We ran DFT (r2SCAN) on Hf2Zr (Cmcm) and found that its single-crystal elastic constant C11 is 183 GPa, its single-crystal elastic constant C12 is 65.7 GPa, its single-crystal elastic constant C13 is 67.7 GPa, its single-crystal elastic constant C22 is 183 GPa, its single-crystal elastic constant C23 is 61.8 GPa and its single-crystal elastic constant C33 is 194 GPa.
When GaSb2Ti5 (I4/mcm) is calculated with DFT (r2SCAN), the volume is 17.6 Å^3/atom.
We ran hybrid DFT (HSE06) on K2N4O12Pd (P2_1/c) and found that its calculated bandgap is 4.12 eV.
We ran r2SCAN+rVV10 on Sb3Se4 (C2/m) and found that its electron occupation of the 5s subshell per antimony atom is 1.9, its centroid of the occupied Sb 5s PDOS (EF = 0) is -9.16 eV, its electron occupation of the 5p subshell per antimony atom is 2.6, its electron occupation of the 4p subshell per selenium atom is 4.4 and its centroid of the occupied Se 4p PDOS (EF = 0) is -3.63 eV.
When AgBr6NaOs (P-31c) is calculated with r2SCAN+rVV10 shifted to the HSE06 gap, the no(589 nm) is 2.30 and the RI at 589 nm (along c) is 2.91.
When B2Rh5Sc2Zn (P4/mbm) is calculated with DFT (r2SCAN), the density of electronic states at εF is 0.45 per eV per atom.
When Ag2Au5Mg2 (P-1) is calculated with DFT (r2SCAN), the formation enthalpy is -0.30 eV/atom.
We ran r2SCAN+rVV10 on Al2MgS4 (R-3m) and found that its in-plane (ab) electron effective mass is 0.36 mₑ and its effective electron mass in the c direction is 1.7 mₑ.
We ran r2SCAN+rVV10 on NH4BC4N4 (I4_1/a) and found that its density of states effective mass for electrons is 20 mₑ, its Nc at 300 K is 2.3e+21 per cm³, its energy difference between the first and second conduction bands is 0.00 eV, its effective hole mass is 9.8 mₑ, its hole DOS effective mass is 15 mₑ and its valence-band effective DOS at 300 K is 1.5e+21 per cm³.
We ran DFT (r2SCAN) on AgAu2Mg8 (Immm) and found that its absorptive part of the interband relative permittivity at 3 eV is 8.2 and its absorptive part of the interband relative permittivity at 5 eV is 1.8.
We ran DFT (r2SCAN) on Pd5Ag (Cmmm) and found that its Curie transition temperature is 82 K, its mean-field ordering temperature is 115 K, its Curie-Weiss temperature θCW is 115 K and its spin-wave bandwidth is 452 meV.
When MnNb6Rh (Pm-3) is calculated with DFT (r2SCAN), the incompressibility is 183 GPa.
We ran r2SCAN+rVV10 on NdTe2Se (Cmcm) and found that its ε′(633 nm) is -3.7 and its imaginary relative permittivity (2nk) at 633 nm is 2.2.
We ran DFT (r2SCAN) on LaNiPtAl (R3m) and found that its minimum Ni–Al interatomic distance is 2.51 Å, its minimum Pt–Al interatomic distance is 2.53 Å and its minimum La–Ni interatomic distance is 3.02 Å.
When Ta5Nb2Co6 (R-3m) is calculated with DFT (r2SCAN), the plasma energy ħω_p is 1.88 eV, the rms electron group velocity at EF is 1.40 ×10⁵ m/s, the λ × ρ0 is 21.3 ×10⁻¹⁶ Ω m², the minimum plasma energy ħω_p is 1.85 eV, the largest principal plasma frequency is 1.93 eV and the electrical resistivity times electron mean free path (ρ·λ) for transport along the best axis is 20.4 ×10⁻¹⁶ Ω m².
We ran r2SCAN+rVV10 on ErHBr2 (R3m) and found that its in-plane (ab) hole effective mass is 1.6 mₑ and its effective mass of holes in the c direction is 0.85 mₑ.